1. CsY2CAs (P4mm): PET-OMat-S (machine-learned potential) (remark: without LO-TO splitting) ω_max(Γ) 353 cm^-1
2. NbSi5C6 (P3m1): PBEsol density 3.853 g/cc, average nearest-neighbor distance ⟨dNN⟩ 1.907 Å, length of lattice vector a 3.119 Å, c-axis lattice parameter 15.62 Å, mean distance between the niobium site and the 4 closest atoms 2.062 Å
3. rock-salt LiH, -3% axial strain in the [110] direction: PBE wavenumber of the lowest-lying optical phonon at the Brillouin zone centre (negative if imaginary) 545.6 cm^-1
4. SiIn (I-4m2): PBE electronic DOS in a window of about ±0.2 eV centered on the Fermi energy 0.491 states/eV per atom, mean magnitude of the group velocity on the Fermi surface 10.12 10⁵ m/s
5. ZnCdTe2 (R3m), -1% equibiaxial strain in (0001): PBE length of lattice vector a 4.471 Å, c-axis lattice parameter 22.42 Å, density 5.556 g/cc, average nearest-neighbor distance ⟨dNN⟩ 2.717 Å, min. Zn–1NN distance 2.672 Å, longest Zn–X distance (X = first-shell neighbor) 2.715 Å
6. NiPtGe (I-4m2): PBEsol electronic DOS in a window of about ±0.2 eV centered on the Fermi energy 0.312 states/eV per atom, mean magnitude of the group velocity on the Fermi surface 8.524 10⁵ m/s, unscreened plasma energy averaged over polarisation directions 6.510 eV, free-carrier plasma energy in the ab plane 5.381 eV, Drude plasma energy ħω_p along the c axis 8.319 eV, mean ρ0 × λ over crystal directions 10.56 10⁻¹⁶ Ω m²
7. HfTi2BaO6 (P4/mmm), 16 GPa: revTPSS electronic DOS in a window of about ±0.2 eV centered on the Fermi energy 0.427 states/eV per atom
8. HgBa2Ca2Cu3O8 (P4/mmm), +1.6% uniaxial strain along [100]: PBEsol volume 14.7 A^3/atom
9. Hf4ZrSe9Te (P3m1): PBE+D3(BJ) length of lattice vector a 3.732 Å, c-axis lattice parameter 30.66 Å, density 7.382 g/cc, average nearest-neighbor distance ⟨dNN⟩ 2.685 Å
10. Mo2WSe6 (P3m1): rev-vdW-DF2 density 7.622 g/cc, average nearest-neighbor distance ⟨dNN⟩ 2.542 Å, length of lattice vector a 3.307 Å, c-axis lattice parameter 19.54 Å, mean distance between the selenium site and the 3 closest atoms 2.542 Å
11. ThCo2 (P6/mmm): r2SCAN mean magnitude of the group velocity on the Fermi surface 1.461 10⁵ m/s
12. Mg2Ge2N3Cl3 (R3), (10-10) plane strained biaxially by +3.6%, remaining dimensions unchanged: PBEsol electron band mass 0.34 m₀
13. TiWV2 (Fm-3m): PET-OMat-S (machine-learned potential) (remark: without LO-TO splitting) ω_max(Γ) 255 cm^-1
14. Cr2O3 (R-3c), +2% biaxial strain in the (10-10) plane: HSE06 net magnetic moment μ 0.00 Bohr magnetons per atom
15. NiIr (R-3m): MACE-MPA-0 (machine-learned potential) ΔHf 0.03 eV atom⁻¹
16. HfTaN (Pmn21), Pmn21 order with 42% unlike pairs: LAK (remark: doubtful: it includes the strain energy of another functional's geometry) total energy with respect to the Pm configuration with 50% unlike-atom pairs 9.166 meV/atom